Simulation summary

Crystal  Space group  System  Method  Remark  Result  expt.
HfPd2  P6/mmm  -  HSE06 hybrid DFT  -  volume 17.1 Å^3/atom  -
MnPtF₆  R-3  uniaxial strain ε = +1% along [11-20]  PBEsol+DMFT  -  calculated band-gap energy 2.85 eV  -
gallium antimonide  -  under an applied pressure of 3 GPa  DFT (PBEsol)  -  calculated lowest direct band-gap energy E_dir 0.383 eV  GaSb (sphalerite, F-43m) at ambient pressure: band gap 0.7 eV
WMn2Ga  Fm-3m  -  DFT (PBEsol)  -  magnetic moment per atom 0.22 μ_B/atom  -
MoV₂S₆  R-3  -  rVV10  -  volume 17.8 Å^3/atom  -
Ba₂HFI₂  P-4m2  uniaxial strain ε = +0.8% along [110]  DFT (PBEsol)  without LO-TO splitting  maximum zone-center phonon frequency (no LO-TO splitting) 758 cm⁻¹  -
Hg₃ZnSTe₃  R3m  -1.2% (11-20) biaxial strain  SevenNet-0 (machine-learned potential)  -  lowest zone-center optical phonon frequency (negative if imaginary) 17.97 cm⁻¹  -
Rb₃AgBr₂  I4/mmm  -  MACE-MPA-0 (machine-learned potential)  -  B_0 10 GPa  -
full-Heusler Ba₂AuSb  -  -  r2SCAN+SOC  -  ΔE_f -1.09 eV atom⁻¹  -
NbTi₃C₄  Pmmm  -  DFT (PBEsol)  -  B_0 282 GPa  -
In₂GaAlO₆  P-6m2  under an applied pressure of 10 GPa  r2SCAN meta-GGA  -  relative volume change -4.374 %  -
YGe₃  Pm-3m  -  DFT-LDA  -  electronic DOS in a window of about ±0.2 eV centered on the Fermi energy 0.503 states/eV per atom; G_Hill 35.59 GPa; Young's modulus (Voigt–Reuss–Hill average) 94.05 GPa; C11 117.3 GPa; C12 72.85 GPa; C44 48.78 GPa  -
magnesium gallium selenide  I-42m  -  MS2  doubtful: it includes the strain energy of another functional's geometry  ΔE_f -0.82 eV atom⁻¹  -
CuInTeS  Cc  -  DFT (PBEsol)  -  v_t (polycrystal) 2.028 km/s; Debye temperature from elastic wave velocities 232.2 K  -
VRe  Pm-3m  -  HSE06 hybrid DFT  -  volume 13.6 Å^3/atom  -
LaOH  R-3m  -  r2SCAN meta-GGA  -  static k value 15.5  -